First-principles data

monoclinic Li₆YLuAs₄ (#12), biaxially strained by +1% in the (100) plane by PET-OMat-S (machine-learned potential) => lowest ω_opt(Γ) (< 0 if imaginary) 79.36 cm⁻¹
Sr4TeSI2 (P2/m) by DFT-PBEsol => lowest ω_opt(Γ) (< 0 if imaginary) 50.56 cm⁻¹
LiInP (P-3m1) by PET-MAD-S 1.6 (machine-learned potential) => lowest ω_opt(Γ) (< 0 if imaginary) 59.65 cm⁻¹
orthorhombic Sc₇GaN₈ (#65) by PET-OMat-S (machine-learned potential) => lowest ω_opt(Γ) (< 0 if imaginary) 102.3 cm⁻¹
tetragonal LiSr₂AgO₄ (#123), [001] axis strained uniaxially by +3% by DFT-PBEsol => lowest ω_opt(Γ) (< 0 if imaginary) 86.88 cm⁻¹
Pb3Sn2S3Se2 (R3m), at 2 GPa by DFT-PBEsol => lowest ω_opt(Γ) (< 0 if imaginary) 37.78 cm⁻¹
NaCdIrH6 (F-43m) by N12 => lowest ω_opt(Γ) (< 0 if imaginary) 71.24 cm⁻¹
tetragonal WPd₂Ag (#123) by hybrid DFT (HSE06) => lowest ω_opt(Γ) (< 0 if imaginary) 89.03 cm⁻¹
GeSi4 (I-4m2) by BLYP => lowest ω_opt(Γ) (< 0 if imaginary) 87.19 cm⁻¹
tetragonal Nb₂Cr (#140) by DFT (r2SCAN) => lowest ω_opt(Γ) (< 0 if imaginary) -90.45 cm⁻¹
B4P3Sb (P3m1), -0.5% uniaxial strain along [1-100] by DFT-PBEsol => lowest ω_opt(Γ) (< 0 if imaginary) 104.0 cm⁻¹
orthorhombic HfNb₂Mo₃ (#65), in the TiNb₂Mo₃ lattice by DFT-PBEsol => lowest ω_opt(Γ) (< 0 if imaginary) 121.1 cm⁻¹
trigonal Ca₂In₂S₅ (#164) by DFT (LDA) => lowest ω_opt(Γ) (< 0 if imaginary) 30.95 cm⁻¹
hexagonal YCu₂Al₃ (#191) by DFT (r2SCAN) => lowest ω_opt(Γ) (< 0 if imaginary) 126.0 cm⁻¹
monoclinic SrSnP₂O₈ (#12) by r2SCAN+D3(BJ) => lowest ω_opt(Γ) (< 0 if imaginary) -25.42 cm⁻¹, mean electronic dielectric constant ε∞ 2.787, directionally averaged long-wavelength refractive index 1.669
PbFCl-type lanthanum fluoroselenide (#129) by r2SCAN+D3(BJ) => lowest ω_opt(Γ) (< 0 if imaginary) 83.85 cm⁻¹, mean electronic dielectric constant ε∞ 5.867, directionally averaged long-wavelength refractive index 2.422
orthorhombic Zr₃Mg (#47) by DFT-PBEsol => lowest ω_opt(Γ) (< 0 if imaginary) 104.3 cm⁻¹
W3Te4 (P63/m) by hybrid DFT (HSE06) => lowest ω_opt(Γ) (< 0 if imaginary) 52.15 cm⁻¹
monoclinic Na₂MgHfTe₄ (#10) by PET-OMAD-S (machine-learned potential) => lowest ω_opt(Γ) (< 0 if imaginary) 36.62 cm⁻¹
monoclinic GaSn₂ (#12) by DFT (LDA) => lowest ω_opt(Γ) (< 0 if imaginary) 21.90 cm⁻¹
orthorhombic IrInS (#31) by DFT-PBEsol => lowest ω_opt(Γ) (< 0 if imaginary) 67.97 cm⁻¹
tetragonal AgCu₂SbTe₄ (#121), biaxially strained by +0.75% in the (110) plane by MACE-MPA-0 (machine-learned potential) => lowest ω_opt(Γ) (< 0 if imaginary) 40.40 cm⁻¹
hexagonal Mg₄PtCuGe₂ (#187) by DFT-PBEsol => lowest ω_opt(Γ) (< 0 if imaginary) 54.27 cm⁻¹
rhombohedral In₅AlAs₆ (#146) by DFT (r2SCAN) => lowest ω_opt(Γ) (< 0 if imaginary) 45.16 cm⁻¹